First-principles data

TbDyNBrCl₂ (C2/m) / r2SCAN+rVV10 / electron density of states mass 1.2 m_e / effective density of conduction states at 300 K 3.1e+19 per cm³ / distance to the next conduction band 1.49 eV / hole mass 2.5 m_e / hole density of states mass 7.8 m_e / effective density of valence states at 300 K 5.5e+20 per cm³
Cs₂K₃CuSb₂ (R3̄m) / r2SCAN+rVV10 / electron density of states mass 0.25 m_e / effective density of conduction states at 300 K 3.1e+18 per cm³ / distance to the next conduction band 0.49 eV / hole mass 4.1 m_e / hole density of states mass 11 m_e / effective density of valence states at 300 K 8.9e+20 per cm³
C₁₄H₁₆CoO₉ (P1̄) / r2SCAN+rVV10 / electron density of states mass 9.9 m_e / effective density of conduction states at 300 K 7.8e+20 per cm³ / distance to the next conduction band of its spin 0.21 eV / hole density of states mass 12 m_e / effective density of valence states at 300 K 1e+21 per cm³ / distance to the next valence band of its spin 0.09 eV
CsUNb₂O₈ (P3̄m1) / r2SCAN+U / electron density of states mass 3.0 m_e / effective density of conduction states at 300 K 1.3e+20 per cm³ / distance to the next conduction band of its spin 0.00 eV / distance to the conduction bottom of the other spin 0.30 eV / hole density of states mass 24 m_e / effective density of valence states at 300 K 3e+21 per cm³
LaMnN3 (C2/m) / DFT-r2SCAN / electron density of states mass 1.1 m_e / effective density of conduction states at 300 K 3.1e+19 per cm³ / distance to the next conduction band of its spin 0.50 eV / hole mass 3.6 m_e / hole density of states mass 8.7 m_e / effective density of valence states at 300 K 6.4e+20 per cm³
CaSn₂Te₃ (P3̄m1) / r2SCAN+rVV10 / electron density of states mass 0.30 m_e / effective density of conduction states at 300 K 4.1e+18 per cm³ / distance to the next conduction band 0.14 eV / hole mass 0.14 m_e / hole density of states mass 0.15 m_e / effective density of valence states at 300 K 1.5e+18 per cm³
Sr₈N₄S (F4̄3m) / r2SCAN+rVV10 / electron density of states mass 6.5 m_e / effective density of conduction states at 300 K 4.1e+20 per cm³ / distance to the next conduction band 0.31 eV / hole mass 1.5 m_e / hole density of states mass 5.0 m_e / effective density of valence states at 300 K 2.8e+20 per cm³
BaPa(PO₄)₂ (C2/c) / DFT-r2SCAN / electron density of states mass 37 m_e / effective density of conduction states at 300 K 5.7e+21 per cm³ / distance to the next conduction band of its spin 0.00 eV / hole density of states mass 30 m_e / effective density of valence states at 300 K 4e+21 per cm³
Ca₃Ce₂PuP₆ (C2/m) / DFT-r2SCAN / electron density of states mass 13 m_e / effective density of conduction states at 300 K 1.2e+21 per cm³ / distance to the next conduction band of its spin 0.04 eV / hole mass 1.6 m_e / hole density of states mass 1.5 m_e / effective density of valence states at 300 K 4.6e+19 per cm³
Ti₂SnO₆ (P3̄1m) / DFT-r2SCAN / electron density of states mass 1.4 m_e / effective density of conduction states at 300 K 4.3e+19 per cm³ / distance to the next conduction band 0.97 eV / hole mass 1.6 m_e / hole density of states mass 4.7 m_e / effective density of valence states at 300 K 2.5e+20 per cm³
C9H14CdN3NaO10 (P-1) / r2SCAN+rVV10 / electron density of states mass 9.9 m_e / effective density of conduction states at 300 K 7.8e+20 per cm³ / distance to the next conduction band 0.01 eV / hole mass 19 m_e / hole density of states mass 13 m_e / effective density of valence states at 300 K 1.2e+21 per cm³
Fr₃CrH₆ (Fm3̄m) / DFT-r2SCAN / electron density of states mass 1.0 m_e / effective density of conduction states at 300 K 2.7e+19 per cm³ / distance to the next conduction band of its spin 0.56 eV / hole density of states mass 35 m_e / effective density of valence states at 300 K 5.2e+21 per cm³ / distance to the next valence band of its spin 0.00 eV
Na₄BiH (C2/m) / r2SCAN+rVV10 / electron density of states mass 0.49 m_e / effective density of conduction states at 300 K 8.7e+18 per cm³ / distance to the next conduction band 0.73 eV / hole mass 0.69 m_e / hole density of states mass 1.4 m_e / effective density of valence states at 300 K 3.9e+19 per cm³
Sr4Pd4O11 (Pm) / DFT-r2SCAN / electron density of states mass 4.3 m_e / effective density of conduction states at 300 K 2.3e+20 per cm³ / distance to the next conduction band 0.14 eV / hole mass 3.0 m_e / hole density of states mass 3.5 m_e / effective density of valence states at 300 K 1.7e+20 per cm³
LiIO2F2 (Cmcm) / DFT-r2SCAN / electron density of states mass 4.1 m_e / effective density of conduction states at 300 K 2.1e+20 per cm³ / distance to the next conduction band 0.36 eV / hole mass 2.0 m_e / hole density of states mass 8.5 m_e / effective density of valence states at 300 K 6.2e+20 per cm³
Ag₃B₆O₁₀I (Pnma) / DFT-r2SCAN / electron density of states mass 0.69 m_e / effective density of conduction states at 300 K 1.4e+19 per cm³ / distance to the next conduction band 0.57 eV / hole mass 3.2 m_e / hole density of states mass 4.5 m_e / effective density of valence states at 300 K 2.4e+20 per cm³
SrCaZnAs₂ (Cmc2₁) / r2SCAN+rVV10 / electron density of states mass 0.47 m_e / effective density of conduction states at 300 K 8e+18 per cm³ / distance to the next conduction band 0.76 eV / hole mass 0.51 m_e / hole density of states mass 0.94 m_e / effective density of valence states at 300 K 2.3e+19 per cm³
Zn₂SiO₅ (Imm2) / DFT-r2SCAN / electron density of states mass 0.53 m_e / effective density of conduction states at 300 K 9.6e+18 per cm³ / distance to the next conduction band 1.43 eV / hole mass 9.1 m_e / hole density of states mass 13 m_e / effective density of valence states at 300 K 1.2e+21 per cm³
RbBaAs₃ (C2/m) / r2SCAN+rVV10 / electron density of states mass 3.2 m_e / effective density of conduction states at 300 K 1.5e+20 per cm³ / distance to the next conduction band 0.16 eV / hole mass 2.5 m_e / hole density of states mass 3.3 m_e / effective density of valence states at 300 K 1.5e+20 per cm³
Bi₂NiO₆ (Pnnm) / r2SCAN+U / electron density of states mass 1.6 m_e / effective density of conduction states at 300 K 5.2e+19 per cm³ / distance to the next conduction band of its spin 0.55 eV / hole mass 4.2 m_e / hole density of states mass 8.0 m_e / effective density of valence states at 300 K 5.7e+20 per cm³
Nd2GdAuO6 (P-1) / DFT-r2SCAN / electron density of states mass 2.4 m_e / effective density of conduction states at 300 K 9.4e+19 per cm³ / distance to the next conduction band of its spin 0.30 eV / hole mass 2.1 m_e / hole density of states mass 2.5 m_e / effective density of valence states at 300 K 9.8e+19 per cm³
K4Ta2S11 (P-1) / r2SCAN+rVV10 / electron density of states mass 4.3 m_e / effective density of conduction states at 300 K 2.3e+20 per cm³ / distance to the next conduction band 0.04 eV / hole mass 7.2 m_e / hole density of states mass 6.7 m_e / effective density of valence states at 300 K 4.3e+20 per cm³
NaTlCl₂ (R3̄m) / r2SCAN+rVV10 / electron density of states mass 1.3 m_e / effective density of conduction states at 300 K 3.7e+19 per cm³ / distance to the next conduction band 2.69 eV / hole mass 0.96 m_e / hole density of states mass 1.3 m_e / effective density of valence states at 300 K 3.8e+19 per cm³
C₄H₁₀HgS₂ (C2/c) / r2SCAN+rVV10 / electron density of states mass 3.0 m_e / effective density of conduction states at 300 K 1.3e+20 per cm³ / distance to the next conduction band 0.00 eV / hole mass 2.2 m_e / hole density of states mass 6.5 m_e / effective density of valence states at 300 K 4.1e+20 per cm³
BP2H5 (P1) / r2SCAN+rVV10 / electron density of states mass 1.7 m_e / effective density of conduction states at 300 K 5.4e+19 per cm³ / distance to the next conduction band 0.62 eV / hole mass 1.3 m_e / hole density of states mass 3.3 m_e / effective density of valence states at 300 K 1.5e+20 per cm³
HfOSe (P2₁3) / DFT-r2SCAN / electron density of states mass 3.8 m_e / effective density of conduction states at 300 K 1.9e+20 per cm³ / distance to the next conduction band 0.00 eV / hole mass 1.1 m_e / hole density of states mass 2.1 m_e / effective density of valence states at 300 K 7.9e+19 per cm³
orthorhombic zinc tin nitride (Pna2₁) / DFT-r2SCAN / electron density of states mass 0.076 m_e / effective density of conduction states at 300 K 5.2e+17 per cm³ / distance to the next conduction band 2.64 eV / hole mass 1.4 m_e / hole density of states mass 1.6 m_e / effective density of valence states at 300 K 5.3e+19 per cm³
Zr₃Ni₄As₄ (I4̄2m) / DFT-r2SCAN / electron density of states mass 0.93 m_e / effective density of conduction states at 300 K 2.2e+19 per cm³ / distance to the next conduction band 0.05 eV / hole mass 0.84 m_e / hole density of states mass 2.4 m_e / effective density of valence states at 300 K 9.1e+19 per cm³
Cs₃RuO₃ (Cmcm) / r2SCAN+rVV10 / electron density of states mass 9.1 m_e / effective density of conduction states at 300 K 6.9e+20 per cm³ / distance to the next conduction band of its spin 0.00 eV / hole mass 27 m_e / hole density of states mass 10 m_e / effective density of valence states at 300 K 8.5e+20 per cm³
LaVSe₃ (Pnma) / DFT-r2SCAN / electron density of states mass 0.76 m_e / effective density of conduction states at 300 K 1.7e+19 per cm³ / distance to the next conduction band of its spin 0.09 eV / distance to the conduction bottom of the other spin 0.29 eV / hole mass 0.59 m_e / hole density of states mass 0.39 m_e
Li₄SrAs₂ (R3̄m) / DFT-r2SCAN / electron density of states mass 1.2 m_e / effective density of conduction states at 300 K 3.5e+19 per cm³ / distance to the next conduction band 1.08 eV / hole mass 0.55 m_e / hole density of states mass 1.2 m_e / effective density of valence states at 300 K 3.2e+19 per cm³
rock salt cadmium sulfide / DFT-r2SCAN / electron density of states mass 0.51 m_e / effective density of conduction states at 300 K 9.1e+18 per cm³ / hole mass 0.52 m_e / hole density of states mass 10 m_e / effective density of valence states at 300 K 8.4e+20 per cm³ / distance to the next valence band 0.00 eV; vs observed: CdS (P63mc): hole mass = 0.8 m_e (density-of-states)